Calculated properties

1. MoSSe, P on the S site (P_S) in a sheet, 1 in every 12 substituted: LDA (remark: doubtful) electron affinity χ 5.92 eV